Computed values

r²SCAN+rVV10 gives a surface O atom (bonded to Ga and In, and to Al of the adsorbate; 1.2 Å below the adsorbate-free surface's top heavy atom) beside the adsorbed product of the step O-H* + AlMe3 → O-AlMe2* + CH4 on InGaZnO4 (amorphous, 6.9 surface OH per nm²) (surface coverage 0.86 nm⁻²) (remark: one small patch, and a learned potential made the glass; the surface is metastable, as it has a lower form; the product may have lower forms) an internuclear distance of the oxygen-gallium bond of 1.81 Å, an internuclear distance of the oxygen-indium bond of 2.12 Å and a r(O_surf–Al_ads) of 1.82 Å.